GGA-PBEsol run on ordered TiMnAl1.5Ga0.5 [I4mm, no. 107] finished: average DOS within approximately ±0.4 eV of the Fermi level = 0.722 states/eV per atom, spin polarization near EF = -15.53 %, isotropic shear modulus μ (Hill approximation) = 79.71 GPa, VRH-averaged elastic modulus E = 198.9 GPa, max. Γ phonon freq. (computed cell) = 346.7 cm^-1, highest spin moment of any atom = 2.311 Bohr magnetons
HSE run on ZnPt2Si2 [C2/m, no. 12] finished: average DOS within approximately ±0.4 eV of the Fermi level = 0.218 states/eV per atom
GGA-PBEsol run on Co5AlIn2 [I4/mmm] finished: average DOS within approximately ±0.4 eV of the Fermi level = 1.085 states/eV per atom, spin polarization near EF = -47.31 %, isotropic shear modulus μ (Hill approximation) = 64.00 GPa, VRH-averaged elastic modulus E = 170.5 GPa, max. Γ phonon freq. (computed cell) = 311.6 cm^-1, highest spin moment of any atom = 1.870 Bohr magnetons
HSE run on BaNiSO [Cmcm, no. 63] finished: average DOS within approximately ±0.4 eV of the Fermi level = 0.285 states/eV per atom
GGA-PBEsol run on Hf3Nb5Ru4 [I4/mmm] finished: average DOS within approximately ±0.4 eV of the Fermi level = 0.825 states/eV per atom, max. Γ phonon freq. (computed cell) = 222.1 cm^-1, excess enthalpy over a mechanical mixture of P4/mmm Hf2Ru and P4/mmm Nb2Ru = 39.34 meV per atom
r²SCAN run on Zr3O [R-3c, no. 167] finished: average DOS within approximately ±0.4 eV of the Fermi level = 0.524 states/eV per atom
r²SCAN run on BaRhSiGe2 [Fmm2] finished: average DOS within approximately ±0.4 eV of the Fermi level = 0.410 states/eV per atom, max. Γ phonon freq. (computed cell) = 264.7 cm^-1, excess enthalpy over a mechanical mixture of I4mm BaRhGe3 and I4mm BaRhSi3 = 16.19 meV per atom
HSE run on GeSn2 [P3m1, no. 156], +4.5% uniaxial deformation along [0001] finished: average DOS within approximately ±0.4 eV of the Fermi level = 0.102 states/eV per atom, E(ε) − E(0) = 17.31 meV per atom, longitudinal stress in uniaxial tension (+) or compression (−) = 3.948 GPa
LDA run on TiBr3 [R-3] finished: average DOS within approximately ±0.4 eV of the Fermi level = 0.849 states/eV per atom, spin polarization near EF = 85.87 %, highest spin moment of any atom = 0.769 Bohr magnetons
MS0 run on Ca3W2N6 [I4/mmm, no. 139] finished: average DOS within approximately ±0.4 eV of the Fermi level = 0.079 states/eV per atom
LDA run on Cu3AsS4 [Pmn21, no. 31] finished: average DOS within approximately ±0.4 eV of the Fermi level = 0.177 states/eV per atom
r2SCAN+rVV10 run on Pd4Ag3Au [R-3m, no. 166] finished: average DOS within approximately ±0.4 eV of the Fermi level = 0.524 states/eV per atom
LDA run on ordered Ti2BiSb2.5As0.5 [Amm2, no. 38], (010) in-plane biaxial strain of +2.4% finished: average DOS within approximately ±0.4 eV of the Fermi level = 0.507 states/eV per atom, E(ε) − E(0) = 14.19 meV per atom, half-trace of the in-plane stress tensor (compression negative) = 4.268 GPa
r²SCAN run on Nb2MoAl9 [Fmmm] finished: average DOS within approximately ±0.4 eV of the Fermi level = 0.310 states/eV per atom, max. Γ phonon freq. (computed cell) = 398.7 cm^-1
r²SCAN run on ordered Ti2Mo0.5W0.5Al3 [C2/m, no. 12], +0.8% uniaxial deformation along [010] finished: average DOS within approximately ±0.4 eV of the Fermi level = 0.576 states/eV per atom, E(ε) − E(0) = 0.328 meV per atom, longitudinal stress in uniaxial tension (+) or compression (−) = 1.179 GPa
GGA-PBEsol run on Nb2VAu9 [P-3m1, no. 164] finished: average DOS within approximately ±0.4 eV of the Fermi level = 1.193 states/eV per atom, spin polarization near EF = 15.28 %, max. Γ phonon freq. (computed cell) = 172.4 cm^-1, highest spin moment of any atom = 2.705 Bohr magnetons